First-principles data

When Mo(CO)6 adsorbed on a full inhibitor layer of butylphosphonic acid (bound by BuPO3H2 + OH* → PC4H10O3* + H2O; 3.4 per nm²) on OH-terminated amorphous SiO$_{2}$ (4.1 OH nm⁻²) (1.45 nm² cell) is calculated with HSE06-D3(BJ)//r²SCAN+rVV10 (remark: not checked against measurements; one patch of a glass that a learned potential made; the slab has a lower form), the molecular adsorption energy (negative if bound) is -0.82 eV.
When RuO4 adsorbed on a full inhibitor layer of 1,2,4-triazole (bound by triazole → C2H2N3* + ½ H2; 5.6 per nm²) on clean TiN(100) (1.78 nm² cell) is calculated with rev-vdW-DF2//r²SCAN+rVV10 (remark: not checked against measurements), the molecular adsorption energy (negative if bound) is -0.40 eV.
When MoO2Cl2 adsorbed on a full inhibitor layer of (dimethylamino)trimethylsilane (bound by SiMe3(NMe2) → SiC4H12N* + CH3*; 0.9 per nm²) on bare amorphous Al2O3 (1.11 nm² cell) is calculated with HSE06-D3(BJ)//r²SCAN+rVV10 (remark: not checked against measurements; includes a rearrangement of the surface; one patch of a glass that a learned potential made), the molecular adsorption energy (negative if bound) is -1.61 eV.
We ran r²SCAN+rVV10 on H2O adsorbed on a full inhibitor layer of acetic acid (bound by AcOH + NH2* → C2H3O2* + NH3; 4.3 per nm²) on a-Si$_{3}$N$_{4}$ with 4.3 NH$_{2}$/nm² and 4.3 NH/nm² (1.16 nm² cell) (remark: this method missed its lab check on layers' densities and losses; one patch of a glass that a learned potential made; the slab has a lower form) and found that its molecular adsorption energy (negative if bound) is -0.64 eV.